| Compound | System | Method | Remark | Quadrupole coupling C_Q of ¹⁷O [MHz] |
|---|---|---|---|---|
| a-InGaZnO4 (cooling rate 270 K/ps) | O atom (bonded to 2 Ga and 2 Zn; 3.51 Å from the defect) at an O vacancy (charge +2; the missing O was bonded to 2 Ga and 1 Zn; nearest metals Ga at 2.1 Å, Ga at 2.7 Å, Zn at 2.7 Å, Ga at 3.4 Å and Zn at 3.9 Å) | LAK on r²SCAN geometries | such values missed their lab check; a learned potential made the glass | 1.57 |